When FeNiV₆ (Pm3̄) is calculated with DFT-r2SCAN, the mass per unit volume is 7.01 g/cm³, the decomposition energy (negative if stable) is 0 meV per atom, the cohesive energy is 4.80 eV per atom and the density of states at the Fermi level is 0.69 per eV per atom. When Cs₃F₇Mg₂ (I4/mmm) is calculated with DFT-HSE06, the theoretical VBM–CBM gap is 8.60 eV. When GaPtSc (Pnma) is calculated with DFT-r2SCAN, the ΔH_f is -1.15 eV per atom. When wurtz-stannite Cu₂HgS₄Si is calculated with DFT-HSE06, the ΔH_f is -0.53 eV per atom.